Calculated properties

Within r2SCAN, yttrium nickel germanide (YNi$_{6}$Ge$_{4}$) [R$\bar{3}$m] is found to have an enthalpy of formation of -0.34 eV/atom.

A (0 1 0)-oriented surface of lanthanum bismuth telluride (La$_{5}$Bi$_{4}$Te) [Immm] was studied in r2SCAN (remark: on (010), next to La), where its E$_{FS}$(H$_{2}$O dissociation, adjacent fragments, r²SCAN) equals -0.97 eV.

La4YTe7 [C2/m] was studied in r2SCAN+rVV10, where its shear modulus G equals 22 GPa and its modulus of elasticity in tension equals 57 GPa.

Within r2SCAN, tetragonal Ruddlesden–Popper La4310 is found to have a calculated density of 7.23 g/cc, an E$_{hull}$ (compound itself excluded from the hull) of 10 meV/atom, a cohesive energy (E$_{coh}$) of 6.10 eV/atom and a DOS(E$_{F}$) of 0.09 per eV per atom. Measurements on La4Ni3O10 (Fmmm) find a density of 7.16 g/cm³ (powder, 298 K, from literature cell parameters, X-ray density).

Within r2SCAN+U+rVV10, Cl1 Mn2 O6 Sb3 [P2/c] is found to have a bulk modulus of 34 GPa.

orthorhombic magnesium germanium nitride was studied in r2SCAN+rVV10, where its calculated density equals 4.44 g/cc, its E$_{hull}$ (compound itself excluded from the hull) equals -258 meV/atom and its cohesive energy (E$_{coh}$) equals 4.66 eV/atom. Measurements on it find a density of 4.41 g/cm³ (X-ray density, X-ray powder diffraction).

Within r2SCAN, scandium aluminum oxide (Sc$_{3}$AlO) [Pm$\bar{3}$m] is found to have a net magnetic moment μ of 0.00 Bohr magnetons per atom.

Within r2SCAN, the (103) surface of Nb3Mo2Ru [P4/mmm] is found to have a work function of 4.49 eV.